methylated amorphous SiO2 with 2.8 Si-CH3/nm² and 1.4 OH/nm² (model of SiOCH), TiBr4 adsorbed, lateral cell area 1.45 nm², under 10 Pa of gas / transition-state theory on optB88-vdW//r2SCAN+rVV10 (remark: not checked against measurements; one patch of a glass that a learned potential made; the slab may have a lower form) / base-10 logarithm of the equilibrium fractional coverage of the intact adsorbate at 250 °C, without reactions: -8.2
bare TiN(100) surface, bis(ethylcyclopentadienyl)ruthenium adsorbed on a full inhibitor layer of 1-hexyne (bound by BuCCH → C6H9* + ½ H2; 5.6 per nm²), lateral cell area 1.78 nm², under 10 Pa of gas / transition-state theory on r2SCAN+rVV10 (remark: not checked against measurements; with estimated vibrations) / base-10 logarithm of the equilibrium fractional coverage of the intact adsorbate at 250 °C, without reactions: -10.0